Simulation summary

Task: estimate the DD-RSH-CAM result for substitutional As on the Al site (As_{Al}) in Al₇InN₈ (space group Cm, no. 8) (an ordered alloy, on the 2a site with 4 N neighbours at a mean 1.91 Å).
Answer: distance between As and its nearest neighbor N in the +2 charge state 1.80 Å, Δr(As) from the lattice site, q = +2 0.00 Å, distance between As and its nearest neighbor N in the 0 charge state 1.92 Å, Δr(As) from the lattice site, q = 0 0.11 Å, distance between As and its nearest neighbor N in the -1 charge state 1.94 Å and Δr(As) from the lattice site, q = -1 0.42 Å

Task: estimate the HSE06 result for substitutional As on the Ta site (As_{Ta}) in anosovite-type tritantalum pentanitride (on the 8f site with 6 N neighbours at a mean 2.09 Å) (remark: this charge state isn't settled).
Answer: distance between As and its nearest neighbor N in the -2 charge state 1.88 Å and Δr(As) from the lattice site, q = -2 0.18 Å